DFT results

[DFT (LDA)] SnSi4Ge5 [R3m, #160]: D(E) averaged from about 0.2 eV below to about 0.2 eV above EF = 0.056 states/eV per atom
[PBE+D3(BJ)] AuSe2NbO7 [Cmcm, #63] (remark: without LO-TO splitting): maximum zone-center phonon frequency (no LO-TO splitting) = 888 cm⁻¹
[DFT-PBE] CoPdNi2 [C2/m, #12]: minimum distance from Co to its nearest neighbors = 2.514 angstrom, maximum distance from Co to its first-shell neighbors = 2.601 angstrom
[PET-MAD-S 1.6 (machine-learned potential)] WCu5 [P6_322, #182], at 9 gigapascals: volume = 11.8 Å³ per atom
[DFT-HSE06] BiSb2Te3 [P3m1, #156] (remark: doubtful: the gap is so narrow that the bands may be crossed or inverted): calculated smallest direct gap = 0.147 eV
[DFT (LDA)] Pd2FeCo [Pmm2, #25]: net spin moment = 1.33 Bohr magnetons per atom
[r²SCAN+rVV10] CdZn5Te6 [Amm2, #38] (remark: doubtful: it includes the strain energy of another functional's geometry): formation energy = -0.22 eV/atom
[DFT (LDA)] Rb2SnCl6 [Fm-3m], on the lattice of K2SnCl6: average nearest-neighbor distance = 2.634 angstrom, ⟨d⟩ from the Rb site to its 12 NNs = 3.402 angstrom
[optB88-vdW] NbTiMoN3 [Amm2]: volume = 10.3 Å³ per atom
[MACE-MPA-0 (machine-learned potential)] Ta2VC3 [Immm], +2.4% biaxial strain in the (001) plane: volume = 10.9 Å³ per atom
[PBE+U] Eu2Ni5C3 [P4/mbm, #127]: a-axis lattice constant = 8.286 angstrom, lattice parameter c = 4.037 angstrom
[PBE+D3(BJ)] In3GaO6 [R32, #155] (remark: doubtful): orientationally averaged effective hole mass (harmonic average) = 1.651 m₀
[MS2] hexagonal MnSb, antiferromagnetic order between adjacent (10-10) planes: net spin moment = 0.00 Bohr magnetons per atom [observed: MnSb (P63/mmc): saturation moment per atom 1.75 μB (0 K)]
[DFT-PBE] In2GaAl5N8 [P3m1, #156], biaxially strained by -0.8% in the (0001) plane: volume = 11.9 Å³ per atom
[TPSS] KTaS3 [R3m, #160], at 6 gigapascals: calculated energy band gap = 0.24 eV
[CHGNet 0.3.0 (machine-learned potential)] Hf2CN [R-3m], +3% uniaxial strain along [0001], other dimensions held: elastic strain energy = 12.57 meV/atom, uniaxial stress σ (positive in tension) = 10.50 GPa